Simulation summary

* reaction Ru(cymene)(chd)(g) + 21 H2(g) → Ru(s) + 16 CH4(g), chd: 1,3-cyclohexadiene, cymene: p-cymene: optB88-vdW//rev-vdW-DF2 (remark: this method missed its lab check, putting depositions too far uphill) electronic reaction energy -15.83 eV, reaction free energy with each gas at 1 bar (200 °C) -10.56 eV, reaction free energy with each gas at 1 bar (300 °C) -10.07 eV, reaction free energy with each gas at 1 bar (400 °C) -9.52 eV
* the reaction 2 MoO2Cl2(g) + 8 HCOOH(g) → Mo(s) + MoCl4(g) + 8 CO2(g) + 4 H2(g) + 4 H2O(g): r2SCAN+rVV10//rev-vdW-DF2 (remark: this method missed its lab check, putting depositions too far uphill) electronic reaction energy 0.37 eV, reaction free energy with each gas at 1 bar (200 °C) -4.33 eV, reaction free energy with each gas at 1 bar (300 °C) -5.14 eV, reaction free energy with each gas at 1 bar (400 °C) -5.96 eV
* solid rhodium formation via Rh(CH₂CHCH₂)₃(g) + 3/2 CH₃CH(CH₃)OH(g) → Rh(s) + 3/2 CH₃C(CH₃)O(g) + 3 CH₃CHCH₂(g): r2SCAN+rVV10//rev-vdW-DF2 (remark: this method missed its lab check, putting depositions too far uphill) electronic reaction energy -0.70 eV, reaction free energy with each gas at 1 bar (200 °C) -2.76 eV, reaction free energy with each gas at 1 bar (300 °C) -3.16 eV, reaction free energy with each gas at 1 bar (400 °C) -3.55 eV
* reaction Ti(C6H6)2(g) + 3 SiH3Cl(g) → TiSi2(s) + 2 C6H6(g) + SiHCl3(g) + 4 H2(g): optB88-vdW//rev-vdW-DF2 (remark: this method missed its lab check, putting depositions too far uphill) electronic reaction energy -1.79 eV, reaction free energy with each gas at 1 bar (200 °C) -3.35 eV, reaction free energy with each gas at 1 bar (300 °C) -3.65 eV, reaction free energy with each gas at 1 bar (400 °C) -3.96 eV
* reaction Ni(iPr-dad)2(g) + 25/2 AlH(CH3)2(g) → NiAl(s) + 23/2 AlH2(CH3)(g) + 17/2 CH3CCH(g) + 4 HCN(g) + 12 H2(g), iPr-dad: 1,4-diisopropyl-1,4-diazabutadiene: RPBE//rev-vdW-DF2 (remark: this method missed its lab check, putting depositions too far uphill) electronic reaction energy 29.37 eV, reaction free energy with each gas at 1 bar (200 °C) 10.47 eV, reaction free energy with each gas at 1 bar (300 °C) 7.36 eV, reaction free energy with each gas at 1 bar (400 °C) 4.27 eV
* the reaction MoF6(g) + 7/2 SiH3N(CH3)2(g) → MoSi2(s) + 3/2 SiF4(g) + 7/2 HN(CH3)2(g) + 7/2 H2(g): optB88-vdW//rev-vdW-DF2 (remark: this method missed its lab check, putting depositions too far uphill) electronic reaction energy -6.48 eV, reaction free energy with each gas at 1 bar (200 °C) -8.39 eV, reaction free energy with each gas at 1 bar (300 °C) -8.80 eV, reaction free energy with each gas at 1 bar (400 °C) -9.22 eV
* the reaction 3 MoH2Cp2(g) + 2 Si2Cl6(g) → Mo3Si(s) + 3 SiCl4(g) + 6 CpH(g): r2SCAN+rVV10//rev-vdW-DF2 (remark: this method missed its lab check, putting depositions too far uphill) electronic reaction energy -0.63 eV, reaction free energy with each gas at 1 bar (200 °C) -3.54 eV, reaction free energy with each gas at 1 bar (300 °C) -4.17 eV, reaction free energy with each gas at 1 bar (400 °C) -4.78 eV
* reaction RuCp2(g) → Ru(s) + 15/2 C(s) + 5/2 CH4(g): optB88-vdW//rev-vdW-DF2 (remark: this method missed its lab check, putting depositions too far uphill) electronic reaction energy -4.75 eV, reaction free energy with each gas at 1 bar (200 °C) -5.61 eV, reaction free energy with each gas at 1 bar (300 °C) -5.77 eV, reaction free energy with each gas at 1 bar (400 °C) -5.93 eV
* reaction Ti(CH3CH(CH3)O)4(g) + 3 Al(CH3)3(g) → Al3Ti(s) + 4 CH3C(CH3)O(g) + 3 CH3CCH(g) + 19/2 H2(g): r2SCAN+rVV10//rev-vdW-DF2 (remark: this method missed its lab check, putting depositions too far uphill) electronic reaction energy 15.48 eV, reaction free energy with each gas at 1 bar (200 °C) 6.15 eV, reaction free energy with each gas at 1 bar (300 °C) 4.60 eV, reaction free energy with each gas at 1 bar (400 °C) 3.05 eV
* the reaction 3 Rh(CH2CHCH2)3(g) + 4 SiH4(g) → Rh3Si4(s) + 9 CH3CHCH2(g) + 7/2 H2(g): optB88-vdW//rev-vdW-DF2 (remark: this method missed its lab check, putting depositions too far uphill) electronic reaction energy -10.91 eV, reaction free energy with each gas at 1 bar (200 °C) -14.88 eV, reaction free energy with each gas at 1 bar (300 °C) -15.79 eV, reaction free energy with each gas at 1 bar (400 °C) -16.69 eV
* reaction Ir(C2H4)2Cp(g) + 9 (CH3)2NNH2(g) → Ir(s) + 9 CH3NCH2(g) + 9 HCN(g) + 31/2 H2(g): optB88-vdW//rev-vdW-DF2 (remark: this method missed its lab check, putting depositions too far uphill) electronic reaction energy 14.16 eV, reaction free energy with each gas at 1 bar (200 °C) -6.47 eV, reaction free energy with each gas at 1 bar (300 °C) -9.85 eV, reaction free energy with each gas at 1 bar (400 °C) -13.28 eV
* reaction 1/2 [NiCl2]2(g) + H2(g) → Ni(s) + 2 HCl(g): rev-vdW-DF2 (remark: this method missed its lab check, putting depositions too far uphill) electronic reaction energy -0.89 eV, reaction free energy with each gas at 1 bar (200 °C) -1.06 eV, reaction free energy with each gas at 1 bar (300 °C) -1.10 eV, reaction free energy with each gas at 1 bar (400 °C) -1.14 eV